DFT results

* zinc-blende ZnS, Au interstitial, lowest-energy structure on the migration pathway: PBEsol (remark: not checked against measurements) relaxation volume in charge state +1 with the Fermi level at the valence band maximum 28.4 Å3, ΔV_rel (q = +1, EF = EC) 37.1 Å3